Simulation summary

1. D03 Fe3Ge(110) surface, Fe3Ge-terminated, with Fe3Ge beneath: r2SCAN E_vac − EF 4.6 eV
2. IrY6I10(010) surface (space group P-1, No. 2), I-terminated, with I and Y beneath: r²SCAN+rVV10 mean tensile surface stress (τ11 + τ22)/2 0.0 N/m